First-principles data

PBEsol predicts that Ca$_4$S$_3$O (#221) has a bulk modulus B$_0$ of 67 GPa.
PET-OMAD-S (machine-learned potential) predicts that 3R-RhCuO$_2$ has a bulk modulus B$_0$ of 178 GPa.
PBEsol predicts that full-Heusler Pd$_2$LiGe has a bulk modulus B$_0$ of 143 GPa.
PET-OMat-S (machine-learned potential) predicts that the Ta-Nb compound Ta$_2$Nb$_3$ (#166) has a bulk modulus B$_0$ of 174 GPa.